{"formula": "Ge2Bi2Se5", "case": "sheet", "xc": "revTPSS", "electron affinity [eV]": 4.9}
{"formula": "MoS₆W₂", "case": "freestanding sheet", "xc": "DFT-PBEsol", "electron affinity [eV]": 4.0}
{"formula": "arsenic selenide", "case": "freestanding sheet", "xc": "DFT (LDA)", "electron affinity [eV]": 4.5}
{"formula": "ordered PbS₀.₅Se₀.₅", "case": "freestanding sheet", "xc": "DFT-r2SCAN", "remark": "doubtful", "electron affinity [eV]": 2.7}
{"formula": "BiInSnTe₄", "case": "freestanding sheet", "xc": "AM05", "remark": "doubtful", "electron affinity [eV]": 4.8}
{"formula": "PtSeTe", "case": "freestanding sheet", "xc": "r²SCAN+rVV10", "electron affinity [eV]": 4.9}
{"formula": "ZrS2", "case": "sheet", "xc": "DFT-PBEsol", "electron affinity [eV]": 5.4}
{"formula": "S₂Se₂SnZr", "case": "freestanding sheet, in-plane εxx = εyy = -0.5%", "xc": "DFT-r2SCAN", "remark": "doubtful", "electron affinity [eV]": 6.2}
{"formula": "tungsten disulfide", "case": "freestanding sheet, in-plane εxx = εyy = -1%", "xc": "DFT-HSE06", "electron affinity [eV]": 3.8}
{"formula": "Br₃In₂P₃Si₂", "case": "freestanding sheet, using the Al₂Si₂P₃Br₃ cell parameters", "xc": "N12-SX", "remark": "doubtful", "electron affinity [eV]": 3.6}
{"formula": "CdSnSeTe", "case": "sheet, +2% biaxial strain in its plane", "xc": "DFT-r2SCAN", "remark": "doubtful", "electron affinity [eV]": 4.6}
{"formula": "S₄Se₂Sn₃", "case": "freestanding sheet, in-plane εxx = εyy = +3%", "xc": "PBEsol+D3", "electron affinity [eV]": 5.2}